Calculated properties

crystal & space group & theory & ratio of absorption cross-section to particle volume for a small sphere suspended in water at wavelengths of 400 to 700 nm [μm²/μm³] & ratio of absorption cross-section to particle volume for a small sphere suspended in water at wavelengths of 700 to 1350 nm [μm²/μm³] \\
\hline
PtSi3Y2 & Fmmm, orthorhombic & DFT (r2SCAN) & 12 & 6.1 \\